First-principles data

Sc5SeS5(100) slab [C2/m], 16.4 Å slab by LDA (remark: doubtful: it includes the strain energy of another functional's geometry) → E_surf 1.76 J/m2
InCdAsS(11-20) slab [R3m], 6.3 Å slab by HSE06 → E_surf 0.48 J/m2
PtBa6S5(010) slab [C2/m], 20.1 Å slab by HSE06 → E_surf 0.69 J/m2
Sn2Au9Ca3(001) slab [C2/m], 13.4 Å slab by HSE06 (remark: doubtful: it includes the strain energy of another functional's geometry) → E_surf 0.83 J/m2
Al3Pt4Sc(11-20) slab [R-3m], 10.7 Å slab by HSE06 (remark: doubtful: it includes the strain energy of another functional's geometry) → E_surf 1.59 J/m2
Zn2CdS3(100) slab [Imm2], 9.7 Å slab by vdW-DF-cx (remark: doubtful: it includes the strain energy of another functional's geometry) → E_surf 0.58 J/m2
LaBaNO(010) slab [Pca2_1], 8.6 Å slab by HSE06 → E_surf 0.42 J/m2
EuOF(0001) slab [R-3m], 12.8 Å slab by r2SCAN → E_surf 1.05 J/m2
Ag2CoSc3(010) slab [Cmmm], 13.7 Å slab by r2SCAN → E_surf 1.38 J/m2
Zn6Zr2Sc(10-10) slab [P6/mmm], 6.4 Å slab by PBEsol → E_surf 1.81 J/m2
AlCuAg(010) slab [P2_1/m], 8.8 Å slab by r2SCAN → E_surf 1.07 J/m2
Ag3Ti2(100) slab [P4/nmm], 10.0 Å slab by PBEsol → E_surf 1.83 J/m2